DFT results

When Zr3Ti3Sn2 [P-6m2] (1 + 1 superlattice) is calculated with optB88-vdW (remark: doubtful: it includes the strain energy of another functional's geometry), the formation energy from the elements is -0.25 eV/atom.
When MgIrRuCoC [Pmmm] (1/1 superlattice) is calculated with DFT (LDA), the formation energy from the elements is -0.05 eV/atom.
We ran SevenNet-l3i5 (machine-learned potential) on IrNi$_{4}$ [I4/m] and found that its formation energy from the elements is -0.02 eV/atom.
We ran MACE-MPA-0 (machine-learned potential) on Co$_{8}$FeAg [P2/m] (1/1 superlattice) and found that its formation energy from the elements is 0.16 eV/atom.
When Zn$_{2}$HfSnO$_{6}$ [R3] (2/2 superlattice) is calculated with DFT (PBEsol), the formation energy from the elements is -2.13 eV/atom.
We ran DFT (PBEsol) on ScNbN2 [P63/mmc] and found that its formation energy from the elements is -1.87 eV/atom.
We ran DFT (PBEsol) on Cr$_{6}$SnGe [P$\bar{6}$m2] (1/1 superlattice) and found that its formation energy from the elements is 0.17 eV/atom.
We ran DFT (r2SCAN) on Cu3Ni3C2 [R32] (1 + 1 superlattice) and found that its formation energy from the elements is 0.28 eV/atom.
When LaZrP$_{2}$ [R$\bar{3}$m] is calculated with DFT (r2SCAN), the formation energy from the elements is -1.66 eV/atom.
When Zr$_{2}$V$_{3}$W [R$\bar{3}$m] is calculated with r2SCAN+rVV10, the formation energy from the elements is -0.01 eV/atom.
We ran DFT (PBEsol) on NbNi$_{2}$ [Immm] and found that its formation energy from the elements is -0.26 eV/atom.
When ZrNbC [P3m1] (1/1 superlattice) is calculated with PET-OMat-S (machine-learned potential), the formation energy from the elements is -0.55 eV/atom.
When ZrTaV$_{2}$GeSi [Pm] (2/2 superlattice) is calculated with SevenNet-0 (machine-learned potential), the formation energy from the elements is -0.63 eV/atom.
When VSn [P6/mmm] is calculated with SevenNet-l3i5 (machine-learned potential), the formation energy from the elements is -0.07 eV/atom.
We ran optPBE-vdW on Ba2SbSnP [P21/m] and found that its formation energy from the elements is -0.88 eV/atom.
We ran DFT (PBEsol) on BaCa$_{2}$Zn$_{2}$CdIn [R$\bar{3}$m] (2/2 superlattice) and found that its formation energy from the elements is -0.27 eV/atom.
We ran hybrid DFT (HSE06) on Cu$_{2}$As$_{2}$SeS [Pmc2$_{1}$] (1/1 superlattice) (remark: doubtful: it includes the strain energy of another functional's geometry) and found that its formation energy from the elements is -0.24 eV/atom.
When HfZrTi$_{2}$Ge$_{8}$ [Pmm2] (1/1 superlattice) is calculated with rMS-RPBEl (remark: doubtful: it includes the strain energy of another functional's geometry), the formation energy from the elements is -0.53 eV/atom.
When Cs$_{2}$Cd$_{2}$PBi [P4mm] is calculated with DFT (r2SCAN), the formation energy from the elements is -0.41 eV/atom.
When Cu$_{2}$InGaO$_{4}$ [R$\bar{3}$m] (1/1 superlattice) is calculated with DFT (r2SCAN), the formation energy from the elements is -1.36 eV/atom.
We ran PET-OMat-S (machine-learned potential) on Pd$_{2}$Pt$_{2}$SiGe [P3m1] (1/1 superlattice) and found that its formation energy from the elements is -0.57 eV/atom.
When MgTiIrZn [F-43m] is calculated with DFT (LDA), the formation energy from the elements is -0.46 eV/atom.
We ran DFT (r2SCAN) on Ti$_{3}$Sn [Pm$\bar{3}$m] and found that its formation energy from the elements is -0.30 eV/atom.
When Pd$_{2}$Pt$_{2}$NiCu$_{3}$ [P4/mmm] (2/2 superlattice) is calculated with SevenNet-0 (machine-learned potential), the formation energy from the elements is -0.12 eV/atom.
When NiAs-type IrSn is calculated with MS2 (remark: doubtful: it includes the strain energy of another functional's geometry), the formation energy from the elements is -0.25 eV/atom.
When SrCuGaN [P4/nmm] is calculated with DFT (PBEsol), the formation energy from the elements is -0.47 eV/atom.
We ran RPA@r2SCAN on Ag$_{4}$InBi [F$\bar{4}$3m] and found that its formation energy from the elements is 0.03 eV/atom.
When CuHg$_{2}$GaSe$_{2}$S$_{2}$ [Fmm2] (1/1 superlattice) is calculated with DFT (r2SCAN), the formation energy from the elements is -0.41 eV/atom.
We ran DFT (PBEsol) on Cu$_{2}$AuGaS$_{4}$ [I$\bar{4}$2m] and found that its formation energy from the elements is -0.32 eV/atom.
We ran WC on YCu$_{3}$As$_{2}$ [P$\bar{3}$m1] (remark: doubtful: it includes the strain energy of another functional's geometry) and found that its formation energy from the elements is -0.50 eV/atom.
When Ba$_{4}$Mg$_{3}$Cd [Im$\bar{3}$m] is calculated with DFT (PBEsol), the formation energy from the elements is -0.12 eV/atom.
When V5Pd [P4/mmm] is calculated with DFT (PBEsol), the formation energy from the elements is -0.09 eV/atom.